gas-phase reaction TaCl2(OH)3 → TaCl(OH)3 + Cl / r2SCAN-D4//PBE0-D3(BJ) / bond dissociation enthalpy at 298 K 425.1 kJ/mol